Q: What does HSE06 give for Be2BCN in P63/mmc?
A: The volume is 7 A^3/atom.

Task: estimate the r²SCAN result for ScBC<sub>2</sub>N<sub>2</sub> in No. 166.
Answer: density 2.40 g/cm³, energy above the convex hull of competing phases 1005 meV/atom, cohesive energy per atom 6.02 eV per atom and total DOS at the Fermi energy 0.19 per eV per atom